First-principles data

Crystal; Symmetry; Case; Theory; Remark; Result
Ge; -; N–Si defect pair (N_Ge–Si_Ge), net spin 1 μB at charge 0 and 0 μB at charge -1; HSE06 hybrid DFT; such values missed their lab check; 0 K emission peak width (FWHM) for capture of a CBM electron by the 0 charge state 0.12 eV
hexagonal La2O3; P-3m1; N on O's site next to interstitial H, in its lowest form at each charge; HSE06 hybrid DFT; "the pair may not be bound; not checked against measurements"; "charge-state -2 relaxation volume, Fermi level pinned to the valence band edge 8.2 Å3; relaxation volume of the defect with charge -2, electron chemical potential at the CBM 6.5 Å3; strain derivative of the defect formation energy, dE_f/dε, for biaxial tension in the (001) plane, q = -2, E_F at the VBM -126 meV/%; ∂E_form/∂ε for [100] uniaxial loading with free lateral relaxation, tensile strain positive, charge -2, Fermi energy at the VBM -21 meV/%"
bare Cu(111); -; "reaction RuCp2 → C10H9Ru* + H* (by C-H scission; RuCp2 = bis(cyclopentadienyl)ruthenium) at a full inhibitor layer of acetylacetone (enol) (bound by Hacac → C5H7O2* + ½ H2; 2.7 per nm²), less one molecule per cell,, 1.48 nm² cell, gas at 10 Pa"; transition-state theory on r²SCAN+rVV10; "not checked against measurements; the inhibitors move aside, over an unknown barrier; with estimated vibrations"; "Arrhenius activation energy of the surface reaction starting from the adsorbed state at 250 °C 1.19 eV; log10 of the forward prefactor in s⁻¹ at 250 °C, with the adsorbed state as the initial state 12.7; log k (base 10, k in s⁻¹) for the surface reaction from the adsorbed state at 250 °C 1.2; log10 of the reverse rate constant in s⁻¹ at 250 °C 3.6; log10 of the reactive sticking coefficient at 250 °C -6.3"
ZrO2 with an amorphous structure; -; reaction Zr-O + NH3 → Zr-NH2 + H-O of one molecule with one Zr-O bond, at one 2.05 Å bond picked as typical, with the attacked Zr bonded to 7 O, and the leaving O to 3 Zr at angles of 98° and 140° to the bond; PBE0-D3(BJ) on r²SCAN+rVV10 geometries; "barely checked against measurements; a learned potential made the glass; other bonds change too; probably about 0.2 eV too low, to judge by coupled cluster on molecules; the search is unsure in glasses with a metal; includes the molecule's move from another atom, where it may react more easily; the attacked bond doesn't fully break"; barrier height from the molecule's lowest-energy configuration adjacent to the bond 1.46 eV
amorphous In-Ga-Zn-O (In:Ga:Zn = 5:1:3); -; "O atom (neighbours Zn at 2.05 Å (which has 4 O), In at 2.15 Å (6 O), In at 2.21 Å (5 O), In at 2.27 Å (6 O); 2.4 Å from the defect) at an O vacancy (charge +2; the missing O was bonded to 4 In; nearest metals In at 2.2 Å, In at 2.4 Å, In at 2.4 Å, In at 2.4 Å and Zn at 3.6 Å), 1 eV broadening, energy scale calibrated to ZnO's measured peak"; r²SCAN with a full core hole; "such values missed their lab check; a learned potential made the glass"; "leading-edge position of the O K-edge XAS at σ_abs = 0.25 Mb 531.74 eV; O K-edge XAS centroid (528–548 eV) 537.89 eV; E_peak (O K-edge XAS, peak 1 of 3) 533.4 eV; O K-edge XAS peak position (peak 2 of 3) 537.6 eV; position of the 3rd of 3 oxygen K-edge X-ray absorption peaks 546.6 eV"
a free-standing (110) film of 4 cation layers cut from rutile (P42/mnm) TiO2; -; 2×1 cell, with 1 NH3 taken up on each face per 38 Å² cell; HSE06 on r²SCAN+rVV10 geometries; "not checked against measurements; these methods wrongly put other TiO2 phases below rutile"; energy relative to bulk rutile (P42/mnm) and isolated NH3 at 0 K 30.2 meV per cation
InGaZnO4; P2/m; Al–vacancy defect pair (Al_Ga–V_O), with its cations ordered, on the O site with 2 Ga + 2 Zn neighbours at a mean 1.99 Å, net spin 1 μB at charge +1 and 0 μB at charge 0, in a metastable form at charge +1; r2SCAN meta-GGA; "one charge is never the lowest (negative U); the pair isn't bound at some charges; such values missed their lab check"; "Franck–Condon energy E_FC in final charge state +1, from the ground-state geometry of initial charge state 0 1.11 eV; electron–phonon coupling strength (Huang–Rhys factor) in charge state +1, from the geometry of charge state 0 55; energy of the effective phonon mode at charge +1, 1D configuration coordinate for the +1/0 transition 17 meV; Franck–Condon energy E_FC in final charge state 0, from the ground-state geometry of initial charge state +1 0.95 eV; electron–phonon coupling strength (Huang–Rhys factor) in charge state 0, from the geometry of charge state +1 39; energy of the effective phonon mode at charge 0, 1D configuration coordinate for the +1/0 transition 20 meV"
gas-phase reaction Zr(CH3)2Cp2 → ZrCp2 + C2H6; -; -; RPBE//PBE0-D3(BJ); not checked against measurements; ΔH_rxn at 298 K 111.2 kJ mol⁻¹
amorphous In-Ga-Zn-O (In:Ga:Zn = 1:3:2); -; O atom (bonded to 3 Ga at 1.85 to 1.96 Å), defect-free, quenched sample 4; HSE06 on r²SCAN geometries; "such values missed their lab check; a learned potential made the glass"; electric quadrupole coupling constant C_Q of the O-17 nucleus 5.89 MHz
La on Mo's site in a stack of amorphous SiO2 between Mo(110) electrodes with 1.8 more O per nm²; -; 1.6 Å from the electrode's outer plane at interface 1, at a site bonded to 6 Mo + 2 O, 8.9×10¹³ per cm²; r2SCAN meta-GGA; "one site in one model; the defect moves or rebonds away from this site"; "shortest interatomic distance from the La atom to a bonded neighbor, O 2.21 angstrom; Q_Bader(La) 1.76 e"
a-InZnO (In:Zn = 1:5); -; "H atom (of a hydroxyl; nearest O at 0.977 and 1.93 Å; its O has Zn at 1.99 Å (which has 4 O), Zn at 2.00 Å (4 O), Zn at 2.08 Å (4 O)) at interstitial H (charge +1; as a hydroxyl; nearest metals Zn at 2.5 Å, Zn at 2.5 Å, Zn at 2.5 Å, Zn at 2.6 Å and Zn at 2.7 Å)"; HSE06 on r²SCAN geometries; "such values missed their lab check, which had only other elements; a learned potential made the glass"; "²H QCC (C_Q) 0.257 MHz; EFG asymmetry parameter η 0.02"
gas-phase oxidative addition Ru(cymene) + NH3 → RuH(cymene)(NH2); -; cymene: p-cymene; r²SCAN-D4//ωB97X-D3(BJ) (ωB97X-V for some structures); the same calculation in ωB97M-V missed its lab check on transition metals' reaction enthalpies; heat of reaction ΔH at 298 K -205.0 kJ mol⁻¹